Computed values

| Compound | Case | Method | Remark | Result |
|---|---|---|---|---|
| Si(100)-(2×1):H with one H on each dimer atom | etch step (*Si)SiCl3 + Cl2(g) → *SiCl + SiCl4(g) (Cl2 breaking the last Si-Si back bond; once the site has reacted with 2 HCl), in-plane supercell area: 1.18 nm2 | RPBE//r2SCAN+rVV10 | not checked against measurements; a ligand bridges two atoms, which the equation doesn't show; other bonds change too | reaction energy (from the separated reactants to the separated products) -1.61 eV |
| CNH* → CN* + H* on Ni/Si-terminated NiSi(111) | - | RPBE//rev-vdW-DF2 | not checked against measurements | reaction energy (each species adsorbed separately) -0.45 eV |
| splitting of CHCNCH* into co-products CHNC* and CH* on the (111) face of iridium | - | RPBE//rev-vdW-DF2 | not checked against measurements | reaction energy (each species adsorbed separately) 0.02 eV |
| elementary step TaCl₅* + AlI₃* → AlClI₃* + TaCl₄* on Al-terminated Al₃Ta(110) | - | r2SCAN+rVV10//rev-vdW-DF2 | this method puts whole depositions too far uphill; a bond is so stretched that an adsorbate may be little more than its pieces; the program warned about an electronic state | reaction energy (each species adsorbed separately) -0.21 eV |
| elementary step CH₃CH₂CHC* + * → CH₃CHCHC* + H* on Ru(101̄1) | - | rev-vdW-DF2 | not checked against measurements | reaction energy (each species adsorbed separately) -0.50 eV |
| SiH₂Cl₂* dissociation to SiHCl₂* + H* over Cl-precovered (10.3 nm⁻²), Si-terminated C54-TiSi₂(111) | periodic surface cell of 1.36 square nanometres | optB88-vdW//rev-vdW-DF2 | not checked against measurements; the surface itself rearranges; the layer rearranges into a lower form than its reference; an adsorbed state may be short-lived; the layer rearranges into a higher form than its reference, and a lower one may exist; the layer has a lower arrangement that the search missed; may include a further rebuilding of the surface | reaction energy (each species adsorbed separately) -0.12 eV |
| reaction HI* + O* → OH* + I* on Ru/Si-terminated CsCl-type RuSi(110) | - | RPBE//rev-vdW-DF2 | not checked against measurements | reaction energy (each species adsorbed separately) -1.47 eV |
| amorphous Si3N4 with 4.3 NH2 and 4.3 NH per nm² | reaction N-H* + HfCl4 → N-HfCl3* + HCl at a full inhibitor layer of butanoic acid (bound by nPrCOOH + NH2* → C4H7O2* + NH3; 4.3 per nm²), 1.16 nm² cell | HSE06-D3(BJ)//r2SCAN+rVV10 | not checked against measurements; its edge-sharing tetrahedra may be unusually reactive; one patch of a glass that a learned potential made; the slab has a lower form | reaction energy (from the separated reactants to the separated products) -0.27 eV |
| amorphous HfO₂ with 6.7 OH per 100 Å² of surface | reaction [C2H5S]* + HfCl4 → Cl* + [C2H5S]HfCl3 at a full inhibitor layer of ethanethiol (bound by EtSH + OH* → C2H5S* + H2O; 3.3 per nm²), less one molecule per cell,, 1.19 nm² periodic slab model | ωB97M-V//r2SCAN+rVV10 | not checked against measurements; one patch of a glass that a learned potential made | reaction energy (from the separated reactants to the separated products) 0.08 eV |
| the reaction CH3C(N)(O)N* → CH3C(N)N* + O* on Cu(111) | - | rev-vdW-DF2 | not checked against measurements | reaction energy (each species adsorbed separately) -1.20 eV |
| amorphous SiO₂ with 4.1 OH per 100 Å² of surface | reaction [C2H2N3]* + Ru(tmm)(CO)3 → [C2H2N3]Ru(tmm)(CO)2* + CO (Ru(tmm)(CO)3 = tricarbonyl(trimethylenemethane)ruthenium) at a full inhibitor layer of 1,2,4-triazole (bound by triazole + OH* → C2H2N3* + H2O; 3.4 per nm²), less one molecule per cell,, 1.45 nm² periodic slab model | HSE06-D3(BJ)//r2SCAN+rVV10 | not checked against measurements; one patch of a glass that a learned potential made; the slab has a lower form | reaction energy (from the separated reactants to the adsorbed products) 0.31 eV; reaction energy (from the separated reactants to the separated products) 0.51 eV |
| clean Ge(001)-2×1 at an in-plane strain of −3.0% | reaction BH3(g) → BH2* + H* (dissociative adsorption) at the two atoms of one dimer (bare Ge and bare Ge), 2.41 nm² simulation cell | HSE06-D3(BJ)//r2SCAN+rVV10 | not checked against measurements; other bonds change too | reaction energy (from the separated reactants to the product) -1.44 eV |
| the reaction Mo(PF3)* → Mo* + PF3* on Si-terminated tetragonal MoSi2(112) | - | rev-vdW-DF2 | this method puts whole depositions too far uphill | reaction energy (each species adsorbed separately) 1.21 eV |
| Cu₂O(100) model of the Cu native oxide, with 5.6 bridging OH sites per nm² | reaction O-H* + Mo(cht)(CO)3 → O-Mo(CO)3(cht·H)* (Mo(cht)(CO)3 = tricarbonyl(cycloheptatriene)molybdenum), 1.43 nm² periodic slab model | rev-vdW-DF2//r2SCAN+rVV10 | not checked against measurements | reaction energy (from the separated reactants to the adsorbed products) -0.34 eV |
| CH₃CH₂OH* + I* → CH₃CH₂O* + HI* step on the (110) surface of Mo | - | RPBE//rev-vdW-DF2 | not checked against measurements | reaction energy (each species adsorbed separately) 0.96 eV |
| the reaction cod* → cyclo[CH2CH2CHCHCH2CHCHCH]* + H* on Al/Ir-terminated IrAl(110) | cod: 1,5-cyclooctadiene | rev-vdW-DF2 | not checked against measurements | reaction energy (each species adsorbed separately) -0.01 eV |